Simulation summary

Formula; System; Method; Remark; Vertical level above valence band of Si0.25Ge0.75 (charge 0 to -1) [eV]; Relaxation energy after the vertical transition (charge 0 to -1) [eV]; Vertical level above valence band of Si0.25Ge0.75 (charge -1 to 0) [eV]; Relaxation energy after the vertical transition (charge -1 to 0) [eV]; Mass-weighted displacement ΔQ between the charge states (0/-1) [amu^½ Å]
a Ge vacancy near the interface of SiO2 on relaxed Si0.25Ge0.75(001); 2.1 Å into the Si0.25Ge0.75 from interface 2, at a site bonded to 2 Ge + 2 Si; HSE06; "one site in one model; the carrier is trapped on other atoms nearby; not converged with the cell's size; this method missed its lab check"; 0.28; 0.14; 0.04; 0.11; 2.6